Crystal	Case	Functional	Remark	Isotropic component of the aluminum-27 hyperfine interaction [MHz]	²⁷Al anisotropic hyperfine constant b (A∥ = a + 2b) [MHz]
α-aluminum(III) oxide	C-C pair (C(O)–C(O)), charge +1, spin 1/2, about C1 symmetry, nucleus: Al with 5 O at 1.84 to 2.02 Å and 1 C at 2.10 Å, 3.0 Å from the atom with the most spin	r2SCAN on HSE06 geometries	the isotropic part lacks core polarization	165	11.2
w-aluminium nitride	vacancy-Zr pair (Vac(N)–Zr(Al)), charge -1, spin 1/2, about Cs symmetry, nucleus: Al with 4 N at 1.87 to 1.90 Å, 3.32 Å from the atom with the most spin, mean of 2 alike	HSE06 hybrid DFT	the isotropic part lacks core polarization	7.95	0.74